When Ba6Sn2NBr [No. 148] is calculated with r2SCAN, the density is 4.89 g/cm³, the energy above competing phases is 27 meV/atom and the cohesive energy is 3.50 eV/atom. We ran r2SCAN on a BeSiB2P4(100) slab [No. 82] and found that its surface energy is 1.6 J/m². When CaPb4Te5 [I4/mmm] (wavelength: 850, thickness: 600, diameter: 5, bias: 1.2, gap: HSE06, bands: hse06) is calculated with HSE06, with r²SCAN's spin-orbit correction, the theoretical band gap in the photodiode is 0.48 eV. When SrZn2As2 [No. 164] (temperature: 600, bands: hse06, carriers: electrons, doping: 19) is calculated with AMSET without the carriers' screening of phonons (r²SCAN's bands fitted to HSE06's, with spin-orbit coupling), the Seebeck coefficient with 10¹⁹ electrons per cm³ at 600 K by AMSET is -309 μV/K, the peak power factor with electrons at 600 K by AMSET is 26.4 μW/(cm K²), the peak power factor with electrons at 600 K by AMSET along the best axis is 37.3 μW/(cm K²), the ratio of the best axis's peak power factor with electrons at 600 K by AMSET to the worst axis's at that doping is 7.2 and the peak figure of merit with electrons at 600 K for an assumed lattice is 0.75. When TaTe [P-6m2] is calculated with r2SCAN, the density is 11.98 g/cm³, the energy above competing phases is 563 meV/atom, the cohesive energy is 4.92 eV/atom and the states at Fermi level is 0.66 per eV per atom. When Sc6IrO12 [No. 148] is calculated with r²SCAN, with HSE06's ε∞, the highest vibration at Γ, with the longitudinal shift is 770 cm⁻¹ and the largest principal refractive index is 2.31. We ran SCAN on IrSbTe [No. 198] and found that its density is 11.21 g/cm³. Measurements on it find a density of 11.2 g/cm³ (pyrite type, 298 K, ordered, X-ray density). When MgGaCrO4 [P4122] is calculated with r²SCAN+U, the density is 4.93 g/cm³ and the energy above competing phases is -10 meV/atom. When Ni8Pt [No. 71] is calculated with phonons alone in PBEsol, with the spins held in order, at 300 K, the phonon-limited resistivity at 300 K is 2.89 μΩ cm and the phonon-limited mean free path of electrons at 300 K is 47.2 nm. We ran perturbation theory (r²SCAN) on BeSnAsP [Cc] and found that its electronic permittivity, as AMSET was given it is 10.6. When AlRhO3 [No. 194] is calculated with r²SCAN, harmonic, the lowest optical phonon at Γ (negative if imaginary) by r2SCAN is 98 cm⁻¹, the highest phonon at Γ without the LO shift by r2SCAN is 741 cm⁻¹, the lowest phonon among the waves that double the cell (negative if imaginary) by r2SCAN is 65 cm⁻¹, the most imaginary phonon (negative, or 0 if there is none) by r2SCAN is 0 cm⁻¹, the top of the phonon spectrum by r2SCAN is 792 cm⁻¹ and the mean phonon frequency by r2SCAN is 469 cm⁻¹. We ran r²SCAN+rVV10 on Ag7CuI8 [F-43m] and found that its volume is 33 Å³ per atom. We ran Boltzmann equation in PET-OMat, on a structure that the potential relaxed and DFT didn't on MgNiO2 [P4/mmm] (temperature: 300) (remark: without scattering by spins) and found that its mean lattice thermal conductivity at 300 K by the Boltzmann equation in a learned potential is 33.02 W/(m K), its lattice thermal conductivity in its best direction at 300 K by the Boltzmann equation in a learned potential is 34.07 W/(m K), its lattice thermal conductivity in its worst direction at 300 K by the Boltzmann equation in a learned potential is 30.92 W/(m K), its ratio of the best direction's lattice thermal conductivity to the worst's at 300 K by the Boltzmann equation in a learned potential is 1.10, its mean lattice thermal conductivity with one isotope of each element at 300 K by the Boltzmann equation in a learned potential is 34.27 W/(m K) and its lattice thermal conductivity along a at 300 K by the Boltzmann equation in a learned potential is 34.07 W/(m K). When Zn2AuAlTe4 [I-42m] is calculated with r²SCAN+rVV10, the density is 6.23 g/cm³, the energy above competing phases is 31 meV/atom and the cohesive energy is 3.01 eV/atom. When the (100) surface of MnScGaS4 [Pnma] is calculated with r2SCAN, the surface energy is 0.4 J/m². When MgBeSe2 [No. 115] is calculated with r²SCAN+rVV10, the formation energy is -1.1 eV per atom.